First-principles data

Task: estimate the PBE+D3(BJ) result for SbTaS2Se2 (P-6m2) (-1% uniaxial strain along [11-20]).
Answer: mean lateral strain ε_lat 0.245 %